Simulation summary

[HSE06 on r2SCAN geometries] amorphous oxide of In and Zn in the atomic ratio 1:1, O atom (neighbours Zn at 1.85 Å (which has 3 O), Zn at 2.01 Å (4 O), Zn at 2.07 Å (4 O), In at 2.09 Å (5 O); 3.67 Å from the defect) at an O vacancy (charge +2; the missing O was bonded to 1 In and 2 Zn; nearest metals Zn at 2.0 Å, In at 2.1 Å, Zn at 2.4 Å, Zn at 3.4 Å and Zn at 3.4 Å) (remark: such values missed their lab check; a learned potential made the glass; includes a lasting rearrangement of the glass; the sign means little, as η is near 1): C_Q (e²qQ/h) of ¹⁷O = 2.97 MHz, asymmetry parameter of the nuclear quadrupole interaction = 0.99
[r2SCAN+rVV10//rev-vdW-DF2] the reaction cyclo[C(CH2CH3)CH2CH2CH2CH2]* → cyclo[C(CH2CH3)CH2CH2CH2CH]* + H* on Al-terminated NiAl(100) (remark: not checked against measurements): reaction energy relative to isolated adsorbed species, without coadsorbate interactions = -0.60 eV
[r2SCAN+rVV10] free-standing (210) slab of antipolar orthorhombic (Pbca) ZrO2 with 8 cation layers, indexed on a 10.1 × 5.3 × 5.1 Å cell, with 6 H2O taken up on each face per 74 Å² cell (remark: not checked against measurements; sensitive to the arrangement of H; the k-mesh can miss a band edge): mean IE of the two faces = 6.39 eV, mean of the top- and bottom-surface EAs = 1.97 eV, calculated E_g (counting any surface states) = 4.42 eV
[r²SCAN] Al3Ni2 [P-3m1], isolated 0.8 nm thick (11-20) slab, 4 atomic layers: separation of atomic planes 1 and 2 from the top after relaxation = 1.974 angstrom, separation of atomic planes 2 and 3 from the top after relaxation = 2.004 angstrom, separation of atomic planes 3 and 4 from the top after relaxation = 1.974 angstrom
[CCSD(T)//ωB97X-D3(BJ)] gas-phase ligand-exchange reaction Si(CH2CH3)2(CH3)2 + Zn(C2H5)2 → Si(CH2CH3)3(CH3) + Zn(C2H5)(CH3) (remark: not checked against measurements): H(products) − H(reactants) at 298 K = -8.1 kJ mol⁻¹
[r²SCAN] amorphous oxide of In and Zn in the atomic ratio 2:1, Zn atom (bonded to 4 O at 1.97 to 2.05 Å), defect-free, quenched sample 4 (remark: such values missed their lab check; a learned potential made the glass; the sign means little, as η is near 1): ⁶⁷Zn quadrupole coupling constant (C_Q) = 13.8 MHz, asymmetry parameter of the nuclear quadrupole interaction = 0.96
[optB88-vdW on rev-vdW-DF2 geometries] bare WC(0001), ending in W, ordered monolayer of the thiol C18H38S (R-SH → RS* + ½ H2, R = octadecyl) (remark: not checked against measurements; a small difference, which magnifies errors): differential reaction energy per molecule from 3.90 to 4.55 molecules/nm² (negative = favorable) = -4.1 eV, differential reaction energy per molecule from 4.55 to 5.47 molecules/nm² (negative = favorable) = -2.8 eV
[GGA-PBEsol] O diffusion along the Σ7 (321)[-111] symmetric tilt grain boundary in fcc Au (remark: the same calculation in r2SCAN missed its lab check): activation enthalpy of diffusion in the [-111] direction, including any defect formation enthalpy = 0.22 eV, activation enthalpy of diffusion in the [1-45] direction, including any defect formation enthalpy = 0.53 eV, activation energy in the easiest direction minus the bulk value = -0.41 eV, lowest grain-boundary diffusion activation energy relative to bulk, including the segregation energy = -1.00 eV
[GGA-PBEsol] amorphous InGaZnO4 with a surface OH density of 6.9 nm⁻², band of the C-H stretch of CH bonded to two C and O (one mode per cell) at the reacting site before the step O-AlMe(OiPr)* + H2O → O-Al(OH)(OiPr)* + CH4 (earlier: AlMe2(OiPr) monomer binds at O-H and loses Me as CH4), 1.2 nm² cell (remark: such values missed their lab check in r2SCAN+rVV10; one small patch, and a learned potential made the glass): band position (harmonic approximation) = 2923 cm^-1
[r²SCAN] wurtzite GaN [P63mc], Ga–In complex (Ga_i–In_Ga), charge +3: Q_N (Bader, single atom at r = 0.2 Å from the defect centre) = -1.64 e, Q_Ga (Bader, single atom at r = 2.0 Å from the defect centre) = 1.58 e, mean QTAIM charge q(Ga) of 2 atoms 2.1 Å from the centre of the defect = 1.58 e, Q_N (Bader, single atom at r = 3.0 Å from the defect centre) = -1.60 e, mean QTAIM charge q(N) of 3 atoms 3.1 Å from the centre of the defect = -1.63 e, mean QTAIM charge q(N) of 3 atoms 3.4 Å from the centre of the defect = -1.58 e
[r2SCAN+rVV10] a parallel bilayer of MgBr2 in AbC BcA stacking, sites lettered from the bottom, anions in capitals (remark: not checked against measurements): relative energy with respect to AbC AbC stacking = 0.92 meV per unit cell
[RPBE on r2SCAN geometries] Si2Zr [Cmcm], substitutional Ge on the Zr site (Ge_Zr) (remark: not checked against measurements): dissolution energy of Ge with elemental bulk Ge and Zr as reference states = 4.14 eV
[GGA-PBEsol] Na-Al co-doped wurtzite ZnO with 25% Na and 25% Al on the cation sites, stress-free, one quasi-random Zn24Na12Al12O48 cell (remark: the same calculation in r2SCAN+rVV10 missed its lab check): optical dielectric constant normal to the c-axis = 3.87, ion-clamped dielectric constant parallel to c = 3.93
[HSE06 on r2SCAN geometries] F-43m SiGe host with sulfur incorporated at 1.56% of the germanium lattice positions (3.7×10²⁰ cm⁻³), ordered alloy, periodic array of neutral dopants, at the undoped r2SCAN lattice, site symmetry -43m, no spin-orbit coupling (remark: not checked against measurements; another form is close in energy, and other methods may prefer it; its carriers are neither clearly free nor bound): calculated ⟨E⟩ − E_v of the impurity band in the bandgap = 0.83 eV, calculated bottom of the impurity band in the band gap, measured from the valence band maximum = 0.48 eV, calculated upper edge of the in-gap impurity band relative to the VBM = 0.94 eV, in-gap impurity band filling = 97 %, S character of the in-gap impurity band = 13 %, weight of the in-gap impurity band on the neighbors of S = 33 %
[harmonic transition-state theory on RPBE//rev-vdW-DF2] the reaction CH3NH2* → CH3* + NH2* on Mo/Si-terminated tetragonal MoSi2(110): log10(k_1/s⁻¹), forward step, T = 200 °C = -11.3, log10(k_1/s⁻¹), forward step, T = 300 °C = -7.0, log10(k_1/s⁻¹), forward step, T = 400 °C = -4.0, log10 of the reverse rate constant in s⁻¹ at 300 °C, per site at unit coverages = -6.4, log10 of the probability of reaction per surface impingement from the gas at 300 °C = -18.2
[RPBE on rescaled r2SCAN geometries] Al3Sc [Pm-3m], isolated 1.3 nm thick (110) slab, 9 atomic layers, both faces Al-terminated, with 4.2 Cl atoms/nm² adsorbed in an ordered layer on the top face (remark: this method missed its lab check on elements' work functions): average work function of the top and bottom surfaces = 4.16 eV
[HISS] cubic O3Sc2, substitutional N on the O site (N_O), net spin 1 μB at charge 0 and 0 μB at charge -1 (remark: such values missed their lab check): reorganization energy in charge state 0, from the optimized geometry of charge state -1 = 1.24 eV, Huang–Rhys factor in charge state 0, starting from the geometry of charge state -1 = 22, effective vibrational quantum ħΩ at charge 0 along the generalized coordinate Q between charge states 0 and -1 = 52 meV, reorganization energy in charge state -1, from the optimized geometry of charge state 0 = 1.28 eV, Huang–Rhys factor in charge state -1, starting from the geometry of charge state 0 = 21, effective vibrational quantum ħΩ at charge -1 along the generalized coordinate Q between charge states 0 and -1 = 56 meV
[r²SCAN] amorphous In-Ga-Zn oxide (In:Ga:Zn = 3:1:1), O atom (bonded to 2 In, 1 Ga and 1 Zn; 3.04 Å from the defect) at an O vacancy (charge 0; the missing O was bonded to 1 In and 2 Ga; nearest metals In at 1.4 Å, Ga at 1.8 Å, Ga at 2.3 Å, In at 3.5 Å and In at 3.5 Å) (remark: such values missed their lab check; a learned potential made the glass; it may ionize in a larger cell): C_Q (e²qQ/h) of ¹⁷O = -2.34 MHz, asymmetry parameter of the nuclear quadrupole interaction = 0.81
[r2SCAN on r2SCAN+rVV10 geometries] a-Al2O3 (7.2 OH/nm²), C atom (in a molecule with no bond to the surface; bonded to H, 2 C and Ru; C-C 1.44 to 1.52 Å, C-Ru 2.15 Å; one of 4 alike) of intact adsorbed (benzene)(1,3-cyclohexadiene)ruthenium, coverage 0.90 per nm² (remark: one small patch, and a learned potential made the glass; the surface is metastable, as it has a lower form): ground-state q_Bader(C) = -0.10 e, Bader atomic charge q(C) in the core-hole final state, hole charge counted = -1.13 e, core-hole-induced increase in the adsorbate's Bader electron count (overestimates CT) = 0.07, initial-state C 1s CLS range over like atoms (max − min) = 0.48 eV
[ωB97M-V/SMD//B3LYP-D4] HF2⁻ attack on a SiF3-OSi(OH)3 cluster representing SiO2 with Si–O bond rupture in aqueous medium, 6 further explicit waters, etchant at 1 mol/L, associative path (remark: this method missed its lab check; the change with temperature is unreliable): effective activation Gibbs energy at 80 °C (maximum rise above the lowest preceding minimum, reactants and off-path minima included) = 29.5 kJ mol⁻¹, log₁₀(k_TST/s⁻¹) per bond (80 °C, [etchant] = 1 M) = 8.5
[GGA-PBEsol] Ca-Nb co-doped wurtzite GaN with 16.7% Ca and 8.33% Nb on the cation sites, stress-free, one quasi-random Ga36Ca8Nb4N48 cell, uniform polarization reversal through the layered hexagonal structure (remark: the same calculation in r2SCAN+rVV10 missed its lab check; real films switch at far lower fields): forward intrinsic coercive field (maximum-slope estimate from the switching path) = 30.1 MV/cm, backward-switching intrinsic E_c, from the steepest gradient of the energy–polarization path = 27.6 MV/cm
[HSE06+D3(BJ)] H_i near the a-Al2O3/1L-WSe2 interface, 4.8 Å into the amorphous Al2O3 from interface 1, bonded to 1 O at charge +1, bonded to 2 Al at charge -1 (remark: one site in one model): net spin polarization N↑ − N↓ in charge state +1 = 0.00 μB, minimum bond length at the H atom (H–O bond), charge state +1 = 0.972 angstrom, atomic charge of H in the intrinsic atomic orbital basis, charge state +1 = 0.40 e
[HSE06] bixbyite In2O3 [Ia-3], Ti on In's site next to Zn on In's site, charge +1, spin 1/2, on the In site with 6 O at a mean 2.19 Å and the In site with 6 O at a mean 2.19 Å, about C1 symmetry (remark: a lower, rearranged state exists): summed spin population Σρ(In) = -0.03 electrons, summed spin population Σρ(O) = 1.02 electrons, summed spin population Σρ(Ti) = 0.00 electrons, summed spin population Σρ(Zn) = 0.00 electrons
[HSE06 on r2SCAN+rVV10 geometries] rock-salt GaN co-doped with 16.7 at.% Mg and 16.7 at.% Ge (cation basis), stress-free, one quasi-random Ga32Mg8Ge8N48 cell (remark: not checked against measurements): VBM position with the wurtzite VBM as zero, anion-aligned = -0.32 eV, E_CBM − E_CBM(wurtzite), aligned at the anions = -0.71 eV